Calculated properties

We ran a mean-field microkinetic model on RPBE//rev-vdW-DF2 (worse than guessing on published processes) on thermal ALD of Ru on Ru(10-15) from Ru(dmbd)(CO)3, then O3, then H2 (doses: 10 Pa for 2 s then 100 Pa for 10 s then 100 Pa for 10 s, with 5 s purges, dmbd: 2,3-dimethylbutadiene) (remark: this model missed its lab check; every site acts as a step edge in the model; the precursor already loosens a ligand as it lands; the model has no sink for the precursor's carbon, so any that stays limits growth) and found that its lower limit of the ALD temperature window (scanned from 50 to 400 °C) is 50 °C.